Calculated properties

LDA predicts that CoPdO3 (space group R-3) has a near-Fermi-level density of states (DOS, window half-width ≈ 0.4 eV) of 0.677 states/eV per atom.

PBEsol gives In_Sb in Pt2SbSe3 (space group P-3) (on 1 of 6 sublattice sites) a near-Fermi-level density of states (DOS, window half-width ≈ 0.4 eV) of 0.383 states/eV per atom.

optB86b-vdW predicts that Zr6GaAl (space group P-6m2) has a near-Fermi-level density of states (DOS, window half-width ≈ 0.4 eV) of 0.922 states/eV per atom.

PBEsol predicts that neutral Pd_Ag in Pd2AgZn (space group Fm-3m) (simulation box of 32 atoms) has a near-Fermi-level density of states (DOS, window half-width ≈ 0.4 eV) of 0.252 states/eV per atom.

PBEsol gives LaCu2P2 (space group Fmmm) a near-Fermi-level density of states (DOS, window half-width ≈ 0.4 eV) of 0.359 states/eV per atom.

PBEsol predicts that I_Cl (next to 1 Cu) in Cs2PdCuCl6 (space group I4/mmm) (on 1 of 24 sublattice sites) has a near-Fermi-level density of states (DOS, window half-width ≈ 0.4 eV) of 0.237 states/eV per atom.

r2SCAN predicts that neutral V_Ag in NiAgIn4 (space group P4/mmm) (simulation box of 24 atoms) has a near-Fermi-level density of states (DOS, window half-width ≈ 0.4 eV) of 0.427 states/eV per atom.

BLYP predicts that vanadium incorporated on the Mn sublattice in Mn2Al5 (space group R-3m) (on 1 of 8 sublattice sites) has a near-Fermi-level density of states (DOS, window half-width ≈ 0.4 eV) of 0.558 states/eV per atom, a near-EF spin polarization of -8.47 % and a largest local magnetic moment (spin contribution) of 0.395 Bohr magnetons.

r2SCAN gives neutral V_O (site 2 of 4) in Sr3NbTi2O9 (space group Cmmm) (simulation box of 30 atoms) a near-Fermi-level density of states (DOS, window half-width ≈ 0.4 eV) of 0.281 states/eV per atom.

r²SCAN+rVV10 predicts that CaCr2B6 (space group Immm) has a near-Fermi-level density of states (DOS, window half-width ≈ 0.4 eV) of 0.415 states/eV per atom.

LDA gives neutral V_As in Sc6SiAs2Se3 (space group C2/m) (simulation box of 36 atoms) a near-Fermi-level density of states (DOS, window half-width ≈ 0.4 eV) of 0.400 states/eV per atom.

mBEEF predicts that Ga substituting for Si in Ti2CSi (space group P63/mmc) (12.5% Ga) has a near-Fermi-level density of states (DOS, window half-width ≈ 0.4 eV) of 0.365 states/eV per atom.

HSE06 gives a neutral Te vacancy (next to 1 Mo and 2 Zr) in a sheet of ZrMo2Se4Te2 (27-atom cell) a near-Fermi-level density of states (DOS, window half-width ≈ 0.4 eV) of 0.278 states/eV per atom.

HSE06 gives O_P (site 3 of 5) in ordered Ta0.125Nb0.875P (space group Cmm2) (O doping level: 6.25%) a near-Fermi-level density of states (DOS, window half-width ≈ 0.4 eV) of 0.222 states/eV per atom.

r2SCAN gives Al_Ir in Ba2IrO4 (space group I4/mmm) (on 1 of 5 sublattice sites) a near-Fermi-level density of states (DOS, window half-width ≈ 0.4 eV) of 0.426 states/eV per atom.

r2SCAN gives Ba3Mn2S6 (space group Fmmm) a near-Fermi-level density of states (DOS, window half-width ≈ 0.4 eV) of 0.341 states/eV per atom, a near-EF spin polarization of 72.39 % and a largest local magnetic moment (spin contribution) of 3.828 Bohr magnetons.

PBEsol gives TiWN2 (space group P3m1) a near-Fermi-level density of states (DOS, window half-width ≈ 0.4 eV) of 0.571 states/eV per atom.

HSE06 predicts that neutral V_Co in Co3Si (space group Pm-3m) (simulation box of 32 atoms) has a near-Fermi-level density of states (DOS, window half-width ≈ 0.4 eV) of 0.230 states/eV per atom, a near-EF spin polarization of 7.24 %, a total magnetization of the cell of 38.72 Bohr magnetons and a largest local magnetic moment (spin contribution) of 1.822 Bohr magnetons.

r2SCAN gives neutral V_Ag in HfAuAg (space group I4mm) (simulation box of 27 atoms) a near-Fermi-level density of states (DOS, window half-width ≈ 0.4 eV) of 0.478 states/eV per atom.

HISS gives Zr2N2Te (space group P-3m1) a near-Fermi-level density of states (DOS, window half-width ≈ 0.4 eV) of 0.056 states/eV per atom.

HISS predicts that neutral Ca_Sr in SrCaIr2Si2 (space group P4mm) (simulation box of 24 atoms) has a near-Fermi-level density of states (DOS, window half-width ≈ 0.4 eV) of 0.374 states/eV per atom.

r²SCAN+rVV10 predicts that SrNiGe3 (space group I4mm) has a near-Fermi-level density of states (DOS, window half-width ≈ 0.4 eV) of 0.320 states/eV per atom.

HSE06 gives Nb4O5 (space group P42/nmc) a near-Fermi-level density of states (DOS, window half-width ≈ 0.4 eV) of 0.180 states/eV per atom.

LDA gives neutral P_i in Hf4Bi2AsP (space group P-3m1) (simulation box of 32 atoms) a near-Fermi-level density of states (DOS, window half-width ≈ 0.4 eV) of 0.352 states/eV per atom.

r²SCAN+rVV10 predicts that neutral V_Ni (next to 8 Ni, 2 Ta and 2 Zn) in TaNi6Zn (space group P4/mmm) (simulation box of 32 atoms) has a near-Fermi-level density of states (DOS, window half-width ≈ 0.4 eV) of 0.749 states/eV per atom.

r²SCAN-L predicts that Rh2PdPtO4 (space group P2/m) has a near-Fermi-level density of states (DOS, window half-width ≈ 0.4 eV) of 0.204 states/eV per atom.

HSE06 predicts that Ag_Ti in TiNb2C2 (space group C2/c) (on 1 of 6 sublattice sites) has a near-Fermi-level density of states (DOS, window half-width ≈ 0.4 eV) of 0.347 states/eV per atom.

PBEsol gives Al_Co in inverse Heusler Fe2CoGe (on 1 of 8 sublattice sites) a near-Fermi-level density of states (DOS, window half-width ≈ 0.4 eV) of 0.628 states/eV per atom, a near-EF spin polarization of -7.05 %, a total magnetization of the cell of 39.98 Bohr magnetons and a largest local magnetic moment (spin contribution) of 2.668 Bohr magnetons.

r2SCAN predicts that Si_As (site 2 of 4) in Ga8N3As4Sb (space group P3m1) (Si doping level: 25%) has a near-Fermi-level density of states (DOS, window half-width ≈ 0.4 eV) of 0.141 states/eV per atom.

PBEsol predicts that Mg_Ni in L12 Ni3Fe (on 1 of 24 sublattice sites) has a near-Fermi-level density of states (DOS, window half-width ≈ 0.4 eV) of 0.871 states/eV per atom, a near-EF spin polarization of -60.28 % and a largest local magnetic moment (spin contribution) of 2.885 Bohr magnetons.

HSE06 gives N_S (6-fold site) in Ca3Sc3ZnS8 (space group R-3m) (on 1 of 16 sublattice sites) a near-Fermi-level density of states (DOS, window half-width ≈ 0.4 eV) of 0.139 states/eV per atom.

r²SCAN+SOC predicts that Pd_Rh (site 4 of 4) in W2Rh9Zn (space group P4/mmm) (Pd doping level: 5.56%) has a near-Fermi-level density of states (DOS, window half-width ≈ 0.4 eV) of 0.727 states/eV per atom.